Benchmark for SmCo12B6 (R-3m)

Lattice constant c: calculated: DFT-PBE 7.418 Å | expt.: 7.482 Å (SrNi12B6 type, 298 K); 7.458 Å (SrNi12B6 type, 298 K)
Lattice constant a: calculated: DFT-PBE 9.403 Å | expt.: 9.47 Å (SrNi12B6 type); 9.471 Å (SrNi12B6 type, 298 K)